When H_i in ScWB4 (scandium tungsten boride) (Pbam) is calculated with r2SCAN meta-GGA, the volume that one added H atom takes up is 2.0 Å³ and the change of the cell's net moment with one H atom added is 0.00 μB.